DFT results

Calculations on Hf3Nb2Ge3 (P63/mcm) with DFT-r2SCAN yield a density of 10.76 g/cm³, a cohesive energy of 6.18 eV/atom and a states at Fermi level of 0.54 per eV per atom. With r2SCAN+U, we obtain for KCrF3 (I4/mcm) a density of 3.35 g/cm³ and an energy above competing phases of 47 meV/atom. With DFT-r2SCAN, we obtain for KInW2O8 (R-3) a density of 5.56 g/cm³ and a cohesive energy of 5.71 eV/atom. Calculations on (POBr3)(Br2) (P21/m) with r2SCAN+D4 yield a density of 3.11 g/cm³. Calculations on CsTi2F9 (Imma) with DFT-r2SCAN yield a density of 3.18 g/cm³, an energy above competing phases of 43 meV/atom and a cohesive energy of 5.09 eV/atom. With DFT-PBE, we obtain for CeCo5As3 (Cmcm) a density of 8.44 g/cm³, an energy above competing phases of 40 meV/atom, a cohesive energy of 4.72 eV/atom and a states at Fermi level of 0.99 per eV per atom. Calculations on Cs2Cu3Si3P6 (R32) with DFT-r2SCAN yield a density of 4.24 g/cm³, a cohesive energy of 3.68 eV/atom and a states at Fermi level of 0.29 per eV per atom. Calculations on Cs6FeMo2O10 (P1) with DFT-r2SCAN yield a density of 3.99 g/cm³, an energy above competing phases of 31 meV/atom and a cohesive energy of 4.59 eV/atom. Calculations on K2ZnFeO4 (I-4) with DFT-r2SCAN yield a density of 3.71 g/cm³, an energy above competing phases of 26 meV/atom and a cohesive energy of 4.04 eV/atom. With DFT (LDA), we obtain for CrCoRu2P2 (Pmn21) a density of 9.09 g/cm³ and a states at Fermi level of 0.87 per eV per atom. With DFT-r2SCAN, we obtain for Rb2MnFeS4 (C2) a density of 3.09 g/cm³, an energy above competing phases of 20 meV/atom, a cohesive energy of 3.76 eV/atom and a states at Fermi level of 0.23 per eV per atom. Calculations on CeRhGe (Pnma) with DFT-r2SCAN yield a density of 8.96 g/cm³, an energy above competing phases of 25 meV/atom, a cohesive energy of 5.38 eV/atom and a states at Fermi level of 0.45 per eV per atom.